Crystal & Space group & System & Method & Remark & Result \\
\hline
intermetallic Ti₂AgAl₃ & P3m1, #156 & - & rMS-RPBEl & - & average DOS within approximately ±0.2 eV of the Fermi level 0.658 states/eV per atom \\
(100) ordered Ta₀.₇₅Nb₀.₂₅P surface & Imm2, #44 & t_film = 8.2 Å & r²SCAN+SOC & - & average DOS within approximately ±0.2 eV of the Fermi level 0.430 states/eV per atom \\
intermetallic Pt₃Cu₂ & R-3m, #166 & - & DFT (r2SCAN) & - & average DOS within approximately ±0.2 eV of the Fermi level 0.756 states/eV per atom \\
intermetallic PdZn₃ & Pm-3m, #221 & - & hybrid DFT (HSE06) & - & average DOS within approximately ±0.2 eV of the Fermi level 0.236 states/eV per atom; mean Fermi speed 14.07 10⁵ m/s \\
lanthanum tantalum silicide LaTaSi₃ & P6₃/mmc, #194 & (11-20) slab, t_film = 9.3 Å & DFT (PBEsol) & - & average DOS within approximately ±0.2 eV of the Fermi level 0.710 states/eV per atom \\
intermetallic TiPt₂Zn₂ & C2/m, #12 & - & BEEF-vdW & - & average DOS within approximately ±0.2 eV of the Fermi level 0.591 states/eV per atom \\
CoNi & P-3m1 & (10-11) surface, 6.2 Å film & DFT (r2SCAN) & - & average DOS within approximately ±0.2 eV of the Fermi level 1.102 states/eV per atom; spin polarization near EF -75.35 %; maximum local spin moment 2.058 μ_B \\
Ba2Pt & R-3m & - & hybrid DFT (HSE06) & - & average DOS within approximately ±0.2 eV of the Fermi level 0.449 states/eV per atom; mean Fermi speed 4.953 10⁵ m/s \\
Au8Cu & I4/mmm & - & r²SCAN+D3(BJ) & - & average DOS within approximately ±0.2 eV of the Fermi level 0.257 states/eV per atom \\
intermetallic MgNi₅ & Cmmm, #65 & - & DFT (r2SCAN) & - & average DOS within approximately ±0.2 eV of the Fermi level 0.910 states/eV per atom; spin polarization near EF -62.86 %; maximum local spin moment 0.655 μ_B \\
LaRhGe & - & (11-20) film, about 8 Å thick (on the ordered crystal's own axes) & DFT (LDA) & - & average DOS within approximately ±0.2 eV of the Fermi level 0.728 states/eV per atom \\
(010) intermetallic Ti₂Ta₄Nb surface & P-1, #2 & t_film = 18.3 Å & HSE12s & - & average DOS within approximately ±0.2 eV of the Fermi level 1.055 states/eV per atom \\
(010) intermetallic Au₂ZnAl₂ surface & Pmmn, #59 & t_film = 8.7 Å & SOGGA & - & average DOS within approximately ±0.2 eV of the Fermi level 0.346 states/eV per atom \\
PtPd8Sn2 & Immm & (001) surface, 17.8 Å film & hybrid DFT (HSE06) & - & average DOS within approximately ±0.2 eV of the Fermi level 0.368 states/eV per atom \\
intermetallic Au₃Ag₂Sn₂ & C2/m, #12 & - & hybrid DFT (HSE06) & - & average DOS within approximately ±0.2 eV of the Fermi level 0.296 states/eV per atom \\
(110) Ti₂CO surface & I4₁/amd, #141 & t_film = 6.0 Å & DFT (PBEsol) & - & average DOS within approximately ±0.2 eV of the Fermi level 0.571 states/eV per atom \\
lanthanum gallium germanide La₃Ga₃Ge & Imm2, #44 & (010) slab, t_film = 4.4 Å & DFT (r2SCAN) & - & average DOS within approximately ±0.2 eV of the Fermi level 0.644 states/eV per atom \\
RhPt3Sb8 & R-3 & (0001) surface, 3.7 Å film & DFT (PBEsol) & - & average DOS within approximately ±0.2 eV of the Fermi level 0.416 states/eV per atom \\
intermetallic Au₂CuSn₄ & C2/m, #12 & - & DFT (r2SCAN) & - & average DOS within approximately ±0.2 eV of the Fermi level 0.319 states/eV per atom \\
(010) Ag₃SF₂ surface & Immm, #71 & t_film = 9.8 Å & r²SCAN+SOC & - & average DOS within approximately ±0.2 eV of the Fermi level 0.272 states/eV per atom \\
FeCo3Ni2 & C2/m & (100) surface, 10.4 Å film & DFT (r2SCAN) & - & average DOS within approximately ±0.2 eV of the Fermi level 0.923 states/eV per atom; spin polarization near EF -70.32 %; maximum local spin moment 2.856 μ_B \\
intermetallic Fe₄Co₃ & I4/mmm, #139 & - & DFT (PBEsol) & - & average DOS within approximately ±0.2 eV of the Fermi level 0.744 states/eV per atom; spin polarization near EF -61.34 %; Voigt–Reuss–Hill shear modulus 100.2 GPa; Hill-averaged Young's modulus 260.6 GPa; elastic stiffness constant C11 297.9 GPa; elastic stiffness constant C12 182.5 GPa \\
vanadium aluminum nitride V₂AlN & P6₃/mmc, #194 & - & r²SCAN+D3(BJ) & - & average DOS within approximately ±0.2 eV of the Fermi level 0.615 states/eV per atom \\
niobium tungsten sulfide NbW₄S₁₀ & Cm, #8 & two-dimensional (2D) nanosheet, 1-layer & HSE06+D3(BJ) & - & average DOS within approximately ±0.2 eV of the Fermi level 0.169 states/eV per atom \\
magnesium lanthanum germanide Mg₆La₂Ge₃ & P-62m, #189 & (10-10) slab, t_film = 14.2 Å & hybrid DFT (HSE06) & - & average DOS within approximately ±0.2 eV of the Fermi level 0.295 states/eV per atom \\
HfZrCN & I-4m2, #119 & - & hybrid DFT (HSE06) & - & average DOS within approximately ±0.2 eV of the Fermi level 0.192 states/eV per atom \\
(001) intermetallic ScIrGa₂ surface & P2₁/m, #11 & t_film = 9.6 Å & r²SCAN+SOC & - & average DOS within approximately ±0.2 eV of the Fermi level 0.409 states/eV per atom \\
MgScNi & Cmcm & - & mBEEF & - & average DOS within approximately ±0.2 eV of the Fermi level 0.613 states/eV per atom \\
intermetallic Nb₂Co₃Sn & - & (10-10)-oriented film, thickness: approx. 9 Å, indexing: ordered cell, substitution: Ni for outermost Co & hybrid DFT (HSE06) & - & average DOS within approximately ±0.2 eV of the Fermi level 0.592 states/eV per atom \\
(11-20) intermetallic Pd₂In₃ surface & P-3m1, #164 & t_film = 6.8 Å & DFT (PBEsol) & doubtful & average DOS within approximately ±0.2 eV of the Fermi level 0.419 states/eV per atom \\
intermetallic Sr₂Sn₂Bi & - & (110)-oriented film, approximately 9 Å thick, indexed in the unit cell of the ordered structure & hybrid DFT (HSE06) & - & average DOS within approximately ±0.2 eV of the Fermi level 0.498 states/eV per atom \\
TaRuRhGa & I-4m2 & - & DFT (r2SCAN) & - & average DOS within approximately ±0.2 eV of the Fermi level 0.266 states/eV per atom; mean Fermi speed 6.578 10⁵ m/s \\